{"compound": "a-InGaZnO4 with interstitial O", "system": "at a site where it rests at charge 0 as a peroxide ion, with O bonded to Ga at 1.99 Å, Zn at 2.06 Å, In at 2.30 Å, and O bonded to Zn at 1.99 Å, Zn at 2.20 Å", "method": "DD-PBE0", "remark": "a learned potential made the glass; not checked against measurements, and a related check on crystals missed; a single hole may be bound too weakly; one site in one model", "(−/0) defect level below the bottom of the conduction band [eV]": 1.38, "(2−/−) defect level below the bottom of the conduction band [eV]": 2.06, "(−/0) defect level above the top of the valence band [eV]": 1.95, "(2−/−) defect level above the top of the valence band [eV]": 1.27}
{"compound": "β-silicon nitride", "system": "O_i–O_N, charge -1, on the N site with 3 Si at 1.73 Å, atom: Si with 1 O at 1.61 Å and 3 N at 1.73 to 1.75 Å, part of the defect", "method": "HSE06 ΔSCF on r2SCAN geometries", "remark": "such values missed their lab check; the frozen core may make Si's shifts 10 to 20% too large", "Si 2p binding energy shift with respect to the pristine bulk [eV]": -0.86}
{"compound": "the gas-phase ion-pair formation e⁻ + GaMe(SiMe3) → Ga(SiMe3)⁺ + CH3⁻ + e⁻", "method": "B2GP-PLYP-D3(BJ)//ωB97X-D3(BJ)", "remark": "not checked against measurements", "thermodynamic threshold energy at 0 K [eV]": 8.25}
{"compound": "clean AlN(0001)-2×2 with Al adatoms", "system": "reaction NH3(g) → NH2* + H* (dissociative adsorption; NH2 goes to the Al rest atom and H to the Al adatom) at an adatom and the nearest rest atom (bare Al and bare Al), 1.00 nm² cell", "method": "transition-state theory on RPBE//r2SCAN+rVV10", "remark": "r2SCAN+rVV10 missed its lab check on barriers", "base-10 log of the elementary-step rate constant, in s⁻¹, from the adsorbed initial state at 1100 °C": 10.0, "base-10 log of the elementary-step rate constant, in s⁻¹, from the adsorbed initial state at 1350 °C": 10.5, "base-10 log of the elementary-step rate constant, in s⁻¹, from the adsorbed initial state at 1600 °C": 10.8}
{"compound": "Ir(111) surface with an adatom", "system": "reaction Ir(hfac)* → Ir(hfac)(g) at the added Ir atom (originally bonded to 3 Ir), cell area 1.59 nm²", "method": "RPBE//r2SCAN+rVV10", "remark": "not checked against measurements", "desorption energy of the volatile etch product [eV]": 4.08}
{"compound": "a-InGaZnO (In:Ga:Zn = 1:1:2)", "system": "Zn atom (bonded to 4 O; 3.53 Å from the defect) at interstitial H (charge -1; as H on metal; nearest metals Zn at 1.7 Å, In at 1.9 Å, Ga at 2.9 Å, Zn at 3.4 Å and Zn at 3.5 Å)", "method": "HSE06 on r2SCAN geometries", "remark": "such values missed their lab check; a learned potential made the glass; usually not the lowest form at this charge", "⁶⁷Zn quadrupole coupling C_Q (eQV_zz/h) [MHz]": -13.2}
{"compound": "InAs (indium arsenide)", "system": "Cr_In center", "method": "HSE06 hybrid DFT", "remark": "a charge may not be stable; this method missed its lab check", "highest stable charge state [e]": 1, "lowest charge state that is stable [e]": 0.00}
{"compound": "Ni (nickel)", "space_group": "Fm-3m", "system": "cadmium impurity atom on the (111) facet, unreconstructed stepped (332) surface, 11.3 Å wide terraces, close-packed B steps with triangular microfacets, one first-layer Ni at the step bottom replaced by Cd every 7.3 Å along the step", "method": "DFT (PBEsol)", "local magnetic moment on Cd [μB]": 0.0}
{"compound": "Al2O3 on GaN(0001)", "system": "O atom (bonded to 3 Al at 1.84 to 1.90 Å; 4.2 Å from the defect's centre; 5.3 Å into the amorphous Al2O3 from the interface at the N face (000-1) of GaN) at an O vacancy (charge +2; 4.8 Å into the amorphous Al2O3 from the interface at the Ga face (0001) of GaN) in a stack", "method": "PBEsol ΔSCF on HSE06 geometries", "remark": "atoms' shifts narrowly missed their lab check; one small model of the interface; the glass has partly ordered; includes a wider rearrangement of the stack", "O 1s binding energy shift relative to the average inside the defect-free amorphous Al2O3 [eV]": 0.17, "oxygen 1s chemical shift excluding final-state screening, referred to the average photoemission line inside the amorphous Al2O3 film without the defect [eV]": 0.47, "O 1s CLS, screening part (ref. mean line inside defect-free a-Al2O3) [eV]": -0.30}
{"compound": "polar orthorhombic (Pca21) HfO2 with Ce on 6.25% of the cation sites", "system": "(001) film at -2% biaxial strain, one quasi-random Hf30Ce2O64 cell, uniform polarization reversal with the polar and spacer layers swapping roles", "method": "HSE06 on r2SCAN+rVV10 geometries", "remark": "not checked against measurements", "ferroelectric switching barrier [meV per formula unit]": 66.3}
{"compound": "bare Ru(0001)", "system": "tricarbonyl(trimethylenemethane)ruthenium adsorbed on a full inhibitor layer of hexanethiol (bound by HexSH → C6H13S* + ½ H2; 5.7 per nm²), 1.57 nm² cell, gas at 10 Pa", "method": "transition-state theory on rev-vdW-DF2//r2SCAN+rVV10", "remark": "not checked against measurements; with estimated vibrations", "log10 θ_mol,eq (fractional, non-reactive) at 250 °C": -12.1}
{"compound": "Si-O cleavage in Si(OH)3-OPO(OH)2 (cluster model of PSG, etchant: OH⁻, solvent: water)", "system": "3 additional explicit water molecules, 1 M etchant, associative mechanism", "method": "LC-ωPBE-D3(BJ)/SMD//B3LYP-D4", "remark": "this method missed its lab check; the change with temperature is unreliable", "log10 of the reaction rate per bond in 1/s from the Eyring equation at 80 °C with 1 M etchant": 6.0}